Calculated properties

When an O atom (neighbours Zn at 1.97 Å (which has 4 O), Zn at 1.98 Å (4 O), In at 2.09 Å (5 O), Zn at 2.27 Å (4 O); 2.37 Å from the defect) at an O vacancy (charge 0; the missing O was bonded to 1 In and 3 Zn; nearest metals Zn at 1.7 Å, Zn at 1.9 Å, In at 2.0 Å, Zn at 2.5 Å and Ga at 3.5 Å) in amorphous form of InGaZnO₄ (spectral broadening 1 eV, measured ZnO peak used as the energy calibration standard) is calculated with r²SCAN with a full core hole (remark: such values missed their lab check; a learned potential made the glass; it may ionize in a larger cell), the O K-edge onset energy (σ = 0.25 Mb) is 531.63 eV, the O K-edge absorption centroid position in the 528–548 eV window is 538.20 eV, the O K-edge XAS peak position (1st of 3 peaks) is 533.7 eV, the O K-edge XAS peak position (peak 2 of 3) is 536.8 eV and the energy of the 3rd of 3 peaks in the O K-edge XAS spectrum is 542.5 eV.

We ran LAK with a full core hole on r²SCAN geometries on an O atom (of a hydroxyl; neighbours In at 2.17 Å (which has 5 O), Zn at 2.26 Å (6 O), In at 2.27 Å (5 O); H at 0.971 Å; 0.97 Å from the defect) at interstitial H (charge +1; as a hydroxyl; nearest metals In at 2.5 Å, In at 2.6 Å, Zn at 2.7 Å, In at 2.8 Å and Zn at 2.8 Å) in amorphous oxide with a metal composition of In:Ga:Zn = 1:1:2 (spectral broadening 1 eV, measured ZnO peak used as the energy calibration standard) (remark: such values missed their lab check; a learned potential made the glass) and found that its O K-edge onset energy (σ = 0.25 Mb) is 533.19 eV, its O K-edge absorption centroid position in the 528–548 eV window is 539.02 eV, its O K-edge XAS peak position (1st of 2 peaks) is 534.9 eV and its O K-edge XAS peak position (peak 2 of 2) is 538.3 eV.